Calculated properties

formula & symmetry & case & method & remark & result & measured \\
\hline
TiSn$_{2}$SSe$_{5}$ & P3m1 & [11$\bar{2}$0] axis strained uniaxially by +3% & MS2 & - & calculated energy gap 0.33 eV & - \\
RuCrN$_{2}$ & P3m1 & - & LDA & - & D(E) averaged from about 0.2 eV below to about 0.2 eV above E$_{F}$ 0.532 states/eV per atom; spin polarisation near the Fermi level -27.60 %; maximum spin magnetic moment on a single atom 1.561 μ_B & - \\
Pb$_{2}$STe & C2/m & - & PET-OMat-S (machine-learned potential) & - & formation energy -0.45 eV atom⁻¹ & - \\
LiCaSn$_{2}$ & F$\bar{4}$3m & - & PBEsol & - & D$_{calc}$ 4.657 g/cm^3; mean nearest-neighbor separation 3.205 Å; unit-cell parameter a 7.403 Å; mean distance d$_{avg}$ of the 8 nearest atoms from the Sn site 3.205 Å & - \\
GeSi$_{2}$N$_{4}$ & Cc & -3% biaxial strain in (001), no Poisson relaxation & PBE & - & effective mass of electrons 0.74 mₑ & - \\
InCuSn$_{2}$ & Pmma & fixed AuCuSn$_{2}$ cell & RPBE & - & D(E) averaged from about 0.2 eV below to about 0.2 eV above E$_{F}$ 0.416 states/eV per atom & - \\
SrSnSe$_{3}$ & P6$_{3}$/mmc & fixed SrSnS$_{3}$ cell & PBEsol & - & D(E) averaged from about 0.2 eV below to about 0.2 eV above E$_{F}$ 0.444 states/eV per atom & - \\
Ag$_{2}$S (silver(I) sulfide) & P2$_{1}$/m & - & PBEsol & doubtful & mean clamped-ion dielectric constant 10.39; long-wavelength index of refraction (isotropic average) 3.224 & Ag2S (P21/c): refractive index = 3.55 (at 589 nm) \\
HfVWC2 & R3m & - & PBEsol & - & ρ$_{0}$ × λ (∥ c) 15.48 10⁻¹⁶ Ω m² & - \\
Al$_{4}$Sb$_{3}$P & Amm2 & Imm2 ordered phase & PBEsol & - & D$_{calc}$ 3.891 g/cm^3; mean nearest-neighbor separation 2.528 Å; unit-cell parameter a 4.232 Å; b-axis lattice constant 8.481 Å; unit-cell edge length c 11.99 Å & - \\
K3TaSb2O9 & P-3m1 & - & LDA & - & formation energy -2.27 eV atom⁻¹ & - \\
Ru$_{3}$CoAl$_{6}$ & P3m1 & [1$\bar{1}$00] axis strained uniaxially by -0.5% & PBEsol & - & D(E) averaged from about 0.2 eV below to about 0.2 eV above E$_{F}$ 0.501 states/eV per atom; E$_{strain}$ 0.209 meV/atom; uniaxial normal stress (compression negative) -0.886 GPa & - \\
ZrSi$_{3}$Ge$_{4}$ & P3m1 & - & SevenNet-0 (machine-learned potential) & without LO-TO splitting & top zone-centre optical mode 373 cm^-1 & - \\
GeZnTe$_{2}$ & R$\bar{3}$m & - & LDA & - & lowest ω$_{opt}$(Γ) (< 0 if imaginary) 44.05 cm^-1 & - \\
NaGaSTe & R3m & - & PBEsol & doubtful & harmonic mean of the directional hole effective masses 0.475 mₑ & - \\
WMoN$_{2}$ & Pmma & - & PBE & - & cell volume per atom 10.1 A^3/atom & - \\